Simulation summary

[r²SCAN+rVV10] dried amorphous SiO2, with strained, exposed Si and 1.4 free OH per nm², band of the antisymmetric Si-C stretch of CH3 bonded to Si (mixed with the rock of CH3 bonded to Si; 2 modes per cell) at the reacting site after the step O-H* + SiMe3(NMe2) → O-SiMe3* + HNMe2, 1.5 nm² cell (remark: such values missed their lab check in r2SCAN+rVV10; one small patch, and a learned potential made the glass; the product may have lower forms): intensity-weighted band centre (harmonic) = 697 cm-1, harmonic frequency of the deuterated isotopologue (D replacing H) = 562 cm-1